DFT results

Rb₂NaAs(112̄0) slab (space group P6₃/mmc), 10.8-Å-thick slab | HSEsol | calculated smallest direct gap: 0.574 eV
Ca₂TaPt₃Ge₄ (space group P4̄m2), neutral Pt vacancy (8-fold site), 30-atom simulation cell, with respect to the elemental phases | r2SCAN | formation energy: 2.87 eV
HfTaC₂(100) slab (space group P4/nmm), 9.6-Å-thick slab | HSE06 | calculated band gap: 0.00 eV
ZnAl2SiAs4 (space group I-42m) | rVV10 | elastic constant C33: 100.7 GPa | elastic constant C44: 52.11 GPa | Poisson's ratio (Hill average): 0.244 | longitudinal speed of sound in a polycrystal: 5.438 km/s | transverse speed of sound in a polycrystal: 3.163 km/s | elastic Debye temperature: 366.5 K